Simulation summary

We ran LAK on r2SCAN geometries on an In atom (with a share of the trapped electrons; neighbours O at 2.06, 2.08, 2.19 and 2.52 Å; nearest metal In at 2.77 Å; 2.0 Å from the defect) at an O vacancy holding one H (charge -1; as H on metal; the missing O was bonded to 4 In; nearest metals In at 1.9 Å, In at 2.0 Å, In at 2.3 Å, In at 2.9 Å and Zn at 3.7 Å) in a-In-Zn-O (cation ratio In:Zn = 5:1) (remark: such values missed their lab check, which had only other elements; a learned potential made the glass; it may ionize in a larger cell; metals trap two of the electrons, and in HSE06 such forms are almost never as stable as charge +1) and found that its ¹¹⁵In quadrupole coupling C_Q (eQV_zz/h) is -233 MHz and its asymmetry η_Q of the quadrupole coupling tensor is 0.87.